First-principles data

Ta$_{2}$CrOs in P4/mmm; HISS; C$_{13}$: 155.2 GPa; C$_{33}$: 571.9 GPa; C$_{44}$: 112.4 GPa; Poisson's ratio ν$_{H}$ in the Hill approximation: 0.281; polycrystalline longitudinal sound velocity: 5.455 km/s; S-wave velocity of the polycrystalline material: 3.008 km/s
SrAuAl$_{2}$Ge in I4mm, at p = 1.5 GPa; PBEsol; mean atomic volume: 20.1 A^3/atom